First-principles data

MgGeWN4 [R3, rhombohedral]; HSE06; calculated least direct gap 3.66 eV; calculated band gap with spin-orbit coupling 3.65 eV
GaScO3 [Pnma, orthorhombic]; r2SCAN+rVV10; bulk modulus 164 GPa
SmPt2Ge [Pnma]; LDA (remark: 4f moments left out); net magnetic moment 0.00 μB per atom
TaTiHf5MgN10 [Cm, monoclinic], helium interstitial; r2SCAN; binding energy of one added He atom -1.19 eV; volume that one added He atom takes up 7.6 Å³; change of the cell's net moment with one He atom added 0.00 μB